At the PBEsol level, titanium atoms randomly occupying silicon lattice sites in TiSi2 [Fddd] (2.9 per 100 lattice sites, or 4% of the Si sites) shows a minimum Ti–Ti nearest-neighbor distance of 2.60 angstrom, a shortest Ti–Si distance of 2.49 angstrom and a minimum Si–Si nearest-neighbor distance of 2.45 angstrom.

At the PBEsol level, randomly distributed Ti vacancies in TiC [Fm-3m] (5.8 per 100 lattice sites, or 12% of the Ti sites) (remark: many defects may have changed form on relaxing; some light atoms bonded to each other) shows a minimum Ti–Ti nearest-neighbor distance of 2.90 angstrom, a shortest Ti–C distance of 1.97 angstrom and a minimum C–C nearest-neighbor distance of 1.29 angstrom.

At the PBEsol level, randomly distributed Ti vacancies in TiSi [Pnma] (12.0 per 100 lattice sites, or 24% of the Ti sites) shows a minimum Ti–Ti nearest-neighbor distance of 2.94 angstrom, a shortest Ti–Si distance of 2.45 angstrom and a minimum Si–Si nearest-neighbor distance of 2.30 angstrom.

At the PBEsol level, randomly placed Al atoms on Ti sites in TiAl [P4/mmm] (2.9 per 100 lattice sites, or 6% of the Ti sites) shows a minimum Ti–Ti nearest-neighbor distance of 2.75 angstrom, a shortest Ti–Al distance of 2.69 angstrom and a minimum Al–Al nearest-neighbor distance of 2.76 angstrom.

At the PBEsol level, randomly placed Al atoms on Ti sites in Al3Ti [I4/mmm] (D022 structure, 6.2 per 100 lattice sites, or 25% of the Ti sites) shows a minimum Ti–Ti nearest-neighbor distance of 3.71 angstrom, a shortest Ti–Al distance of 2.67 angstrom and a minimum Al–Al nearest-neighbor distance of 2.67 angstrom.